Compound; System; Functional; Remark; Result
Si(100)-2×1 with the dangling bond of every dimer atom saturated by one H; etch step (*Si)2(*SiH)Si(CH3) + HF(g) → (*Si)2SiF(CH3) + *SiH2 (HF breaking the Si-Si dimer bond), simulation box with 1.18 nm² in-plane area; HSE06-D3(BJ)//r²SCAN+rVV10 with a ωB97M-V cluster correction; r2SCAN+rVV10 missed its lab check on barriers; "barrier height ΔE‡ above the adsorbed pre-reaction complex 1.72 eV; transition-state energy relative to the separated reactants 1.58 eV; backward barrier 2.84 eV"
amorphous SiO2 surface with an OH density of 4.1 nm⁻²; etch step (*O)2Si(OH)2 + HCl(g) → (*O)SiCl(OH)2 + *OH (HCl breaking the Si-O back bond), at one SiO₄ unit with initial-state Si–O distances of 1.60, 1.63, 1.64 and 1.64 Å, lateral cell area 1.45 nm²; ωB97M-V//r²SCAN+rVV10; "r2SCAN+rVV10 missed its lab check on barriers; one patch of a glass that a learned potential made; one site of one small amorphous model; the surface is metastable, as it has a lower form"; "barrier height measured from the adsorbed state 1.45 eV; transition-state energy relative to the separated reactants 1.13 eV; barrier height for the reverse reaction 1.08 eV; overall barrier (largest rise from any state to a later one) 1.45 eV"